Formula	Symmetry	Case	Theory	Remark	Result	measured
nitrided SiO2 on Si(110)	-	Si atom (bonded to 1 O at 1.64 Å and 3 Si at 2.33 to 2.36 Å; 1.1 Å into the Si from the interface) in a stack	HSE06 hybrid DFT	one small model of the interface	net charge on Si from ground-state IAO population analysis 0.53 e	-
amorphous InGaZnO_x (In/Ga/Zn molar ratio 3/1/2)	-	Zn atom (bonded to 5 O; 3.71 Å from the defect) at an O vacancy holding two H (charge +2; as one H on metal and a hydroxyl; the missing O was bonded to 2 In, 1 Ga and 1 Zn; nearest metals In at 2.0 Å, In at 2.2 Å, Ga at 2.2 Å, Zn at 2.9 Å and Ga at 3.4 Å)	HSE06 on r²SCAN geometries	such values missed their lab check; a learned potential made the glass	⁶⁷Zn C_Q 15.2 MHz	-
a-InGaZnO4 (low density, 5.53 g/cc)	-	O atom (bonded to 1 In, 2 Ga and 1 Zn; 3.11 Å from the defect) at interstitial H (charge -1; as H on metal; nearest metals Zn at 1.7 Å, Zn at 1.9 Å, Zn at 2.1 Å, Ga at 2.7 Å and Zn at 2.7 Å)	LAK on r²SCAN geometries	such values missed their lab check; a learned potential made the glass; usually not the lowest form at this charge	¹⁷O QCC (C_Q) -1.88 MHz	-
clean (110) surface of molybdenum	-	reaction MoO2Cl2 → MoOCl2* + O* at a full inhibitor layer of aniline (bound by aniline → C6H6N* + ½ H2; 2.6 per nm²), in-plane cell area 1.54 nm², pressure of the gas 10 Pa	transition-state theory on rev-vdW-DF2//r²SCAN+rVV10	not checked against measurements; the inhibitors move aside, over an unknown barrier; with estimated vibrations	log10 of the rate constant of the reverse reaction in s⁻¹ at 400 °C 11.5	-
clean C54-TiSi2(001) with adsorbed W(CO)6	-	molecular adsorption, coverage 0.64 nm⁻²	optB88-vdW	the thin slab distorts; the surface is metastable, as it has a lower form; at best metastable, as a reacted form is lower in r2SCAN+rVV10	shortest O-Ti bond length between adsorbate and surface 1.90 Å	-
wurtzite GaN	P63mc	Mn on Ga's site next to interstitial H, charge +1, Cs symmetry, local vibrational mode: the 4th highest of 4, mostly of atoms other than the defect's H, in a phonon gap	r2SCAN meta-GGA	-	fraction of the mode's kinetic energy on one N atom 1.02 Å from the defect H atom 0.61; proportion of the vibrational mode's kinetic energy localised on the hydrogen of the defect 0.07; fraction of the mode's kinetic energy on a nearby N atom (larger contribution of 2 such atoms) 0.04; fraction of the mode's kinetic energy on a nearby N atom (smaller contribution of 2 such atoms) 0.02	-
O-site N dopant in amorphous InGaZnO (In/Ga/Zn = 4/2/3)	-	O position with an original first shell of Ga at 1.85 Å, Zn at 1.87 Å and In at 2.14 Å, E_C − E_F = 0, w.r.t. ½N2 and ½O2	DD-PBE0	a learned potential made the glass; not checked against measurements, and a related check on crystals missed; a single hole may be bound too weakly; one site in one model	formation energy at charge 0 4.64 eV	-
gaseous MoS3	-	name: molybdenum trisulfide	CCSD(T)//ωB97X-D3(BJ)	not checked against measurements; spin-contaminated	vertical IE 8.87 eV	-
wurtzite AlN	P63mc	C on Al's site, charge -1	r2SCAN meta-GGA	-	q_Bader(N) averaged over 3 atoms 1.6 Å from the defect center -1.92 e; q_Bader(Al) averaged over 2 atoms 2.2 Å from the defect center 2.40 e; q_Bader(Al) averaged over 2 atoms 2.7 Å from the defect center 2.39 e; q_Bader(N) averaged over 3 atoms 2.9 Å from the defect center -2.40 e; q_Bader(Al) averaged over 2 atoms 3.1 Å from the defect center 2.39 e; Bader charge of one N atom 3.1 Å from the defect center -2.32 e	-
near-interface Si dangling bond with two C and one N back-bonds at nitrided SiO2 on 4H-SiC(11-20)	-	0.6 Å into the 4H-SiC from interface 2, total charge 0, reaction: Si-H + H′2 → Si-H′ + HH′	r²SCAN+rVV10	one path at one site in one model; the same calculation in HSE06 missed its lab check	reactant-state energy measured from the neutral passivated site and a gas-phase H2 molecule at infinite separation 0.59 eV; transition-state energy E_TS referenced to the isolated neutral passivated dangling bond and H2(g) 2.63 eV; final-state energy relative to the isolated neutral passivated site and gas-phase H2 0.02 eV	-
gas-phase reaction In(iBu)Cl2 → InCl2 + iBu	-	-	a collision-limit estimate on r²SCAN-D4//PBE0-D3(BJ)	not checked against measurements	log10 of the upper limit to the high-pressure-limit rate constant (s⁻¹) at 200 °C -5.4; log10 of the upper limit to the high-pressure-limit rate constant (s⁻¹) at 300 °C -0.9; log10 of the upper limit to the high-pressure-limit rate constant (s⁻¹) at 400 °C 2.2	-
wurtzite Al0.75Sc0.25N alloyed with La at 8.33% of the cation sites	-	0 GPa, Al32Sc12La4N48 quasirandom supercell, single configuration	DFT-LDA	-	longitudinal wave velocity along the c axis at constant electric displacement 8.28 km/s	-
InAs (indium(III) arsenide)	F-43m	substitutional B on the In site at the (111) intrinsic stacking fault, defect charge 0, its bulk site taken as zero	PBEsol on rescaled r²SCAN geometries (VASP)	not checked against measurements	relative energy of the site with local hexagonal stacking 0.4 Å from the fault midplane on the cation-face side 0.024 eV; E_site (hexagonal stacking, 3.1 Å from the fault midplane toward the anion face) 0.054 eV; E_seg (cubic stacking, 4.0 Å from the fault midplane toward the cation face) -0.020 eV	-
vacancy-compensated La-doped Hf0.5Zr0.5O2 (monoclinic, P21/c) with 6.25% La on cation sites and 1.56% vacancies on O sites	-	ε_xx = ε_yy = -2% referred to the polar phase's (001) plane, this phase's own lowest-energy orientation, one SQS realization, Hf15Zr15La2O63	HSE06 on r²SCAN+rVV10 geometries	not checked against measurements	film energy relative to the polar orthorhombic phase (Pca2_1) film -22.3 meV per formula unit	-
Si (silicon)	-	cobalt in an interstitial position, net magnetization 2 μB (q = +1), 1 μB (q = 0)	HISS	the spin is unsure; one charge would lose its carrier to a band; this method missed its lab check	ε(0/+) − E_v 1.51 eV; E_c − ε(0/+) -0.09 eV	Si (Fd-3m): defect level above the valence band = 0.31 eV (for Co, donor, assigned to interstitial Co, site assignment unconfirmed)
wurtzite-type GaN with strontium substituted on 25% and zirconium on 25% of the cation sites	-	single-domain, fully relaxed Ga24Sr12Zr12N48 supercell, one special quasi-random structure	HSE06 hybrid DFT	the same calculation in r2SCAN+rVV10 missed its lab check	piezoelectric strain constant d33 20.2 pm/V; piezoelectric strain constant d31 -7.3 pm/V; piezoelectric strain constant d15 -4.4 pm/V; effective piezoelectric coefficient d33,f of a clamped film along c 11.57 pm/V	-
polar orthorhombic (Pca21) Hf0.5Zr0.5O2 with Ce on 6.25% of the cation sites	-	(001) film at +1% biaxial strain, one quasi-random Hf15Zr15Ce2O64 cell	r2SCAN meta-GGA	not checked against measurements	lattice constant a 5.339 Å; cell parameter b 5.129 Å; c-axis lattice parameter 5.077 Å	-
CsCl-type ruthenium aluminide	-	manganese atom occupying an aluminum lattice site	DFT (PBEsol)	not checked against measurements	diagonal component of the isotropic elastic dipole tensor, P_11 = P_22 = P_33 (positive for lattice expansion) -1.7 eV	-
extra H atom at an interstitial site near the amorphous ZrO2/amorphous Al2O3 interface	-	0.6 Å from interface 1 on the amorphous Al2O3 side, bonded to 1 O when charged +1 and to 1 Al + 1 Zr when charged -1, E_F at the valence-band top of amorphous ZrO2, relative to molecular H2	HSE06 hybrid DFT	one site in one model; not checked against measurements	formation energy of the defect with charge q = +1 -3.24 eV; formation energy of the defect with charge q = -1 4.36 eV	-
amorphous InGaZnO_x (In/Ga/Zn molar ratio 3/1/1)	-	O atom (of a hydroxyl; neighbours In at 2.28 Å (which has 6 O), In at 2.30 Å (6 O), In at 2.31 Å (6 O); H at 0.977 Å; 0.98 Å from the defect) at interstitial H (charge +1; as a hydroxyl; nearest metals In at 2.6 Å, Zn at 2.7 Å, In at 2.7 Å, Ga at 2.7 Å and In at 2.8 Å), 1 eV smearing, energy calibration from the experimental ZnO peak position	r²SCAN with a full core hole	not checked against measurements; a learned potential made the glass	X-ray absorption cross-section σ at O K-edge peak 1 of 2 1.58 Mb; absolute height of the 2nd of 2 peaks in the oxygen K-edge absorption spectrum 0.93 Mb	-
O vacancy occupied by a single H atom in amorphous In-Ga-Zn-O (In:Ga:Zn = 1:1:4)	-	average over sites	HSE06 (relaxed in HSE06)	a learned potential made the glass; not checked against measurements	reaction energy per H atom for vacancy filling by H2 gas (negative if favourable), vacancy charge 0 empty and +1 filled, E_F at the conduction band minimum -0.27 eV; reaction energy per H atom for vacancy filling by H2 gas (negative if favourable), vacancy charge +2 empty and +1 filled, E_F at the conduction band minimum -0.79 eV	-
reaction of [Ru(H2O)6]³⁺ with H2NSO3⁻ in water to give [Ru(H2NSO3)(H2O)5]²⁺ and H2O	-	ligand, in any protonation state: sulfamate	ωB97M-V/SMD//B3LYP-D4 with 12 explicit outer waters	this method missed its lab check; the method's mean absolute error on like measurements is 1.8 log units	log K for binding at 25 °C 4.8; standard reaction free energy ΔG° at 25 °C -27.1 kJ mol⁻¹	-
shorted MIM structure with nickel-terminated NiAl(001) plates and a (001)-oriented P4mm KNbO3 insulator	-	17 cation planes with KO outermost, NiAl (structure type CsCl) strained to the film's in-plane cell, sharp-interface monodomain model, planes indexed across the film from the tail to the head of P	r²SCAN+rVV10	not checked against measurements	PDOS of cation plane 7 at the Fermi level 1.5e-06 per eV per cation; PDOS of cation plane 8 at the Fermi level 2.5e-05 per eV per cation; PDOS of cation plane 9 at the Fermi level 4.7e-07 per eV per cation; PDOS of cation plane 10 at the Fermi level 4.5e-05 per eV per cation; PDOS of cation plane 11 at the Fermi level 2.4e-06 per eV per cation; PDOS of cation plane 12 at the Fermi level 0.00036 per eV per cation	-
freestanding (110) film of cubic-phase CeO2 (fluorite, space group Fm-3m) with a thickness of 8 cation layers	-	2 O replaced by NH on each surface per 42 Å² cell	LDA on r²SCAN+rVV10 geometries	not checked against measurements	surface formation energy (mean of both faces, relative to the crystal and free NH3 and H2O at 0 K) 2.27 J/m^2; energy relative to the bulk cubic (fluorite, Fm-3m) phase and free NH3 and H2O at 0 K 737.5 meV per cation; E(products) − E(reactants) per O replaced by NH when the bare slab reacts with NH3 and liberates H2O 1.207 eV	-
single adatom of Mo on Cu(111) with one quarter of its top-layer sites taken by Ge	-	-	transition-state theory on PBEsol with r²SCAN+rVV10's prefactor	not checked against measurements; the added element's arrangement is assumed	single-path hopping rate in the most favorable direction at 25 °C 3.1e+10 s⁻¹; single-path hopping rate in the most favorable direction at 100 °C 7.2e+10 s⁻¹	-
AlAs (aluminum arsenide)	-	nitrogen in an interstitial position, each chemical potential set to the energy per atom of the pure element	rev-vdW-DF2 with HSE06 band edges	a lower state may be missing; not checked against measurements	defect formation energy at mid-gap 1.81 eV; thermodynamically stable charge state at E_F = E_VBM + E_g/2 0.00 e	-
amorphous Si46N32C26H28 (SiCN:H, [H] = 21 at.%)	-	one NH3 molecule, transition state at the bottleneck of one cell, ring of 9 Si, 3 C and 6 N atoms, centered 1.9 Å from the nearest atom of the unperturbed glass, shortest contact H–H 1.66 Å	r²SCAN+rVV10	the glass is a bond-switching model; for the intact gas, which may also react with the glass	net charge of the molecule from Bader analysis -0.02 e; maximum intramolecular bond length d_max 1.015 Å; maximum displacement d_max of any glass atom 1.38 Å; deformation energy of the glass 0.40 eV	-
dissociative attachment process e + VF5 → F⁻ + VF4 in the gas phase	-	-	B2GP-PLYP-D3(BJ)//ωB97X-D3(BJ)	not checked against measurements; a structure keeps a stray imaginary mode	0 K thermochemical threshold energy -0.50 eV	-
clean TiN(100)	-	reaction Mo(cht)(CO)3 → C10H7MoO3* + H* (by C-H scission, on the surface's metal atoms; Mo(cht)(CO)3 = tricarbonyl(cycloheptatriene)molybdenum) at a full inhibitor layer of butylphosphonic acid (bound by BuPO3H2 → PC4H10O3* + ½ H2; 5.6 per nm²), less one molecule per cell,, in-plane cell area 1.78 nm², pressure of the gas 10 Pa	transition-state theory on r²SCAN+rVV10	not checked against measurements; from a constrained structure, not a true saddle; its electronic state is in doubt; the final products' energy is unknown; with estimated vibrations	log10 of the net rate per site in s⁻¹ at 150 °C, ignoring competing reactions -47.1; log10 of the net rate per site in s⁻¹ at 250 °C, ignoring competing reactions -38.7; log10 of the net rate per site in s⁻¹ at 350 °C, ignoring competing reactions -33.0	-
dissociation of adsorbed Al(CH3O)Cl into adsorbed AlCl and CH3O on the Al-terminated Al3Ta(110) surface	-	-	RPBE//rev-vdW-DF2	this method puts whole depositions too far uphill	energy change of the surface reaction, each species adsorbed on its own 0.73 eV	-
freestanding (010)-oriented HfO2 thin film 6 cation layers thick, cut from the ferroelectric orthorhombic Pca2_1 phase	-	c-axis polarization, 1 NH3 added to each side of the slab, in-plane cell area 26 Å²	HSE06 on r²SCAN+rVV10 geometries	not checked against measurements; sensitive to the arrangement of H	absolute value of the vacuum-level discontinuity across the film 0.01 eV; ionisation energy minus that of the adsorbate-free film (taken from the bulk valence band edge, mean of both sides) -2.09 eV	-
MoP (molybdenum phosphide)	P-6m2	unsupported (0001) film with a thickness of 1.11 nm, made, 7 atomic layers, Mo-terminated on both sides, ordered F adlayer of 5.5 atoms/nm² on the top surface, T = 300 K, transport along [1-100]	r2SCAN meta-GGA	not checked against measurements; magnetic here, unlike the bulk, perhaps spuriously; functionals differ widely on its moments	ballistic conductance divided by width (G_b/W) 7.33 G₀/nm; ballistic conductance per unit area 0.510 ×10¹⁵ S/m²; ballistic conductance per area normalized to the bulk value 0.860; relative conductivity σ/σ_bulk (constant-τ approximation, same τ for both) 0.403; majority-spin fraction of the ballistic conductance 51 %; ballistic conductance normalised by that of the bare film for the same transport direction 0.883	-